{"compound": "dissociation of adsorbed HCOOH into adsorbed COOH and H on Rh(111) with 1.3 preadsorbed Cp ligands per nm²", "system": "1.57 nm² cell", "method": "harmonic transition-state theory on optB88-vdW//rev-vdW-DF2", "remark": "the same calculation in rev-vdW-DF2 missed its lab check on clean surfaces' barriers", "log10 of the forward rate constant in s⁻¹ at 200 °C": 9.1, "log10 of the forward rate constant in s⁻¹ at 300 °C": 9.7, "log10 of the forward rate constant in s⁻¹ at 400 °C": 10.1, "log10 of the reverse rate constant in s⁻¹ at 300 °C, per site at unit coverages": 4.0}
{"compound": "step SiH(CH3)3* → Si(CH3)3* + H* on hfac-precovered Ru(0001) (1.3 hfac/nm²)", "system": "1.59 nm² cell, hfac: hexafluoroacetylacetonate", "method": "harmonic transition-state theory on optB88-vdW//rev-vdW-DF2", "remark": "the same calculation in rev-vdW-DF2 missed its lab check on clean surfaces' barriers; an adsorbed state may be short-lived; it may split as it lands; no saddle was found on the path; may be too fast, as any rise to the separated fragments isn't counted", "log10 of the forward rate constant in s⁻¹ at 200 °C": 12.9, "log10 of the forward rate constant in s⁻¹ at 300 °C": 13.0, "log10 of the forward rate constant in s⁻¹ at 400 °C": 13.1}
{"compound": "dissociation of adsorbed Al(CH3) into adsorbed Al and adsorbed CH3 on Al-terminated NiAl(100)", "method": "harmonic transition-state theory on RPBE//rev-vdW-DF2", "remark": "only an estimate, as no saddle converged", "log10 of the forward rate constant in s⁻¹ at 200 °C": 0.0, "log10 of the forward rate constant in s⁻¹ at 300 °C": 2.0, "log10 of the forward rate constant in s⁻¹ at 400 °C": 3.4, "log10 of the reverse rate constant in s⁻¹ at 300 °C, per site at unit coverages": 2.5}
{"compound": "dissociation of adsorbed CH3CH(CH3)OH into adsorbed CH3CH(CH3)O and H on Ir(111) with 1.9 preadsorbed Cp ligands per nm²", "system": "1.61 nm² cell", "method": "harmonic transition-state theory on optB88-vdW//rev-vdW-DF2", "remark": "the same calculation in rev-vdW-DF2 missed its lab check on clean surfaces' barriers; the layer has a lower arrangement that the search missed; may be too fast, as any rise to the separated fragments isn't counted", "log10 of the forward rate constant in s⁻¹ at 200 °C": 7.7, "log10 of the forward rate constant in s⁻¹ at 300 °C": 8.5, "log10 of the forward rate constant in s⁻¹ at 400 °C": 9.1}
{"compound": "CH3OH(ads) → CH3(ads) + OH(ads) on Mo(321) at an acac precoverage of 1.8 nm⁻²", "system": "1.67 nm² cell, acac: acetylacetonate", "method": "harmonic transition-state theory on rev-vdW-DF2", "remark": "this method missed its lab check on clean surfaces' barriers; the layer has a lower arrangement that the search missed; the program warned about an electronic state", "log10 of the forward rate constant in s⁻¹ at 200 °C": 5.3, "log10 of the forward rate constant in s⁻¹ at 300 °C": 6.7, "log10 of the forward rate constant in s⁻¹ at 400 °C": 7.8, "log10 of the reverse rate constant in s⁻¹ at 300 °C, per site at unit coverages": -13.3}
{"compound": "the reaction Al(Me-amd)(CH3)* → Al(Me-amd)* + CH3* on Al/Ru-terminated RuAl(110)", "system": "Me-amd: N,N'-dimethylacetamidinate", "method": "harmonic transition-state theory on RPBE//rev-vdW-DF2", "log10 of the forward rate constant in s⁻¹ at 200 °C": 13.0, "log10 of the forward rate constant in s⁻¹ at 300 °C": 13.1, "log10 of the forward rate constant in s⁻¹ at 400 °C": 13.1, "log10 of the reverse rate constant in s⁻¹ at 300 °C, per site at unit coverages": 9.6}
{"compound": "reaction Mo(Cp)* → Mo* + (Cp)* on Mo/Si-terminated tetragonal MoSi2(110)", "method": "harmonic transition-state theory on r²SCAN+rVV10//rev-vdW-DF2", "remark": "the same calculation in rev-vdW-DF2 missed its lab check on barriers; DFT didn't follow the whole path", "log10 of the forward rate constant in s⁻¹ at 200 °C": -12.1, "log10 of the forward rate constant in s⁻¹ at 300 °C": -8.0, "log10 of the forward rate constant in s⁻¹ at 400 °C": -5.1, "log10 of the reverse rate constant in s⁻¹ at 300 °C, per site at unit coverages": 10.3}
{"compound": "reaction Al(N(CH3)2)2I* → Al(N(CH3)2)I* + N(CH3)2* on Al/Cu-terminated η2-CuAl(001) (axes b < c < a)", "method": "harmonic transition-state theory on rev-vdW-DF2", "remark": "this method missed its lab check on barriers; the barrier may be too low, as DFT didn't follow the whole path", "log10 of the forward rate constant in s⁻¹ at 200 °C": 2.8, "log10 of the forward rate constant in s⁻¹ at 300 °C": 4.7, "log10 of the forward rate constant in s⁻¹ at 400 °C": 6.1, "log10 of the reverse rate constant in s⁻¹ at 300 °C, per site at unit coverages": 6.3, "log10 of the reactive sticking coefficient at 300 °C": 0.0}
{"compound": "the reaction Ni(dmap)2* + H* → Ni(dmap)* + Hdmap* on Ni/Si-terminated NiSi(010) (axes b < a < c)", "system": "Hdmap: 1-dimethylamino-2-propanol, dmap: 1-dimethylamino-2-propoxide", "method": "harmonic transition-state theory on rev-vdW-DF2", "remark": "this method missed its lab check on barriers; the surface itself rearranges; the path's real top is probably higher; only an estimate, as no saddle converged", "log₁₀(k1/s⁻¹), forward step, per site with θ = 1 for each adsorbed reactant, T = 200 °C": 4.8, "log₁₀(k1/s⁻¹), forward step, per site with θ = 1 for each adsorbed reactant, T = 300 °C": 6.0, "log₁₀(k1/s⁻¹), forward step, per site with θ = 1 for each adsorbed reactant, T = 400 °C": 6.9, "log10 of the reverse rate constant in s⁻¹ at 300 °C, per site at unit coverages": 0.0}
{"compound": "reaction Zr(CH3)* + H* → Zr* + CH4* on Al-terminated D023-ZrAl3(110)", "method": "harmonic transition-state theory on rev-vdW-DF2", "remark": "this method missed its lab check on barriers; the saddle is only one stage's, and another may be higher; a lower minimum lies just before the saddle; DFT didn't follow the whole path", "log₁₀(k1/s⁻¹), forward step, per site with θ = 1 for each adsorbed reactant, T = 200 °C": 6.4, "log₁₀(k1/s⁻¹), forward step, per site with θ = 1 for each adsorbed reactant, T = 300 °C": 7.4, "log₁₀(k1/s⁻¹), forward step, per site with θ = 1 for each adsorbed reactant, T = 400 °C": 8.1}
{"compound": "decomposition of surface-bound NbF5 to surface-bound NbF4 and F on Si-terminated NbSi2(10-12) bearing an F precoverage of 13.7 per nm²", "system": "1.53 nm² cell", "method": "harmonic transition-state theory on r²SCAN+rVV10//rev-vdW-DF2", "remark": "the same calculation in rev-vdW-DF2 missed its lab check on clean surfaces' barriers; the surface itself rearranges; an adsorbed state may be short-lived; it may split as it lands; the layer rearranges into a higher form than its reference, and a lower one may exist; may include a further rebuilding of the surface; no saddle, and the path may rise further; may be too fast, as any rise to the separated fragments isn't counted", "log10 of the forward rate constant in s⁻¹ at 200 °C": -14.2, "log10 of the forward rate constant in s⁻¹ at 300 °C": -10.0, "log10 of the forward rate constant in s⁻¹ at 400 °C": -7.1}
{"compound": "reaction CoCp(CO)2* → Co(CO)2* + (Cp)* on Si-terminated CoSi2(111) precovered with 2.0 (Cp) per nm²", "system": "1.49 nm² cell", "method": "harmonic transition-state theory on r²SCAN+rVV10//rev-vdW-DF2", "remark": "the same calculation in rev-vdW-DF2 missed its lab check on clean surfaces' barriers; the layer rearranges into a higher form than its reference, and a lower one may exist; the search may have missed a lower arrangement of the layer; DFT didn't follow the whole path; may be too fast, as any rise to the separated fragments isn't counted", "log10 of the forward rate constant in s⁻¹ at 200 °C": -3.7, "log10 of the forward rate constant in s⁻¹ at 300 °C": -0.6, "log10 of the forward rate constant in s⁻¹ at 400 °C": 1.6}
{"compound": "the reaction Al(CH3)2ClI* → Al(CH3)2I* + Cl* on Al/Cu-terminated θ-CuAl2(101)", "method": "harmonic transition-state theory on rev-vdW-DF2", "remark": "this method missed its lab check on barriers", "log10 of the forward rate constant in s⁻¹ at 200 °C": 9.5, "log10 of the forward rate constant in s⁻¹ at 300 °C": 10.0, "log10 of the forward rate constant in s⁻¹ at 400 °C": 10.3}
{"compound": "Si3H8* → SiH3SiHSiH3* + H* on CoSi(100) (Co/Si-terminated) with 1.3 nm⁻² of preadsorbed N,N'-diisopropylacetamidinate", "system": "1.56 nm² cell, iPr-amd: N,N'-diisopropylacetamidinate", "method": "harmonic transition-state theory on rev-vdW-DF2", "remark": "this method missed its lab check on clean surfaces' barriers; an adsorbate has partly split; an adsorbed state may be short-lived; it may split as it lands", "log10 of the forward rate constant in s⁻¹ at 200 °C": 11.1, "log10 of the forward rate constant in s⁻¹ at 300 °C": 11.5, "log10 of the forward rate constant in s⁻¹ at 400 °C": 11.8}
{"compound": "hydrogen transfer to the surface (Si3H8* → SiH3SiH2SiH2* + H*) on Si-terminated C54-TiSi2(111) with an initial I adatom density of 5.9 nm⁻²", "system": "1.36 nm² cell", "method": "harmonic transition-state theory on rev-vdW-DF2", "remark": "this method missed its lab check on clean surfaces' barriers; it may split as it lands; the layer has a lower arrangement that the search missed; the layer rearranges into a higher form than its reference, and a lower one may exist", "log10 of the forward rate constant in s⁻¹ at 200 °C": 4.9, "log10 of the forward rate constant in s⁻¹ at 300 °C": 6.0, "log10 of the forward rate constant in s⁻¹ at 400 °C": 6.7}